[PBE+SOC] Heusler LiPd₂Ge, uniaxially strained by -1% along [001]: density of states within about 0.2 eV of the Fermi level = 0.430 states/eV per atom, mean Fermi velocity = 7.347 10⁵ m/s
[LDA] L12 Ni3Sn (space group Pm-3m): density of states within about 0.2 eV of the Fermi level = 0.654 states/eV per atom, mean Fermi velocity = 1.598 10⁵ m/s
[LDA (VWN)] purple plague (AuAl₂) (space group Fm-3m, cubic), external pressure of 5 GPa: density of states within about 0.2 eV of the Fermi level = 0.298 states/eV per atom, mean Fermi velocity = 10.90 10⁵ m/s
[PBEsol] LaAuGe (space group P6₃mc, hexagonal) (remark: doubtful): density of states within about 0.2 eV of the Fermi level = 0.177 states/eV per atom